| compound | symmetry | method | result |
|---|---|---|---|
| Cd2SSe | R3m | AM05 | calculated smallest direct gap 0.728 eV |
| tungsten titanium silicide (WTiSi2) | P-6m2 | PET-OMAD-S (machine-learned potential) | shear modulus (Hill average) 72.58 GPa; Young's modulus (Hill average) 191.3 GPa; elastic constant C11 201.4 GPa; elastic constant C12 136.4 GPa; elastic constant C13 160.3 GPa; elastic constant C33 313.5 GPa |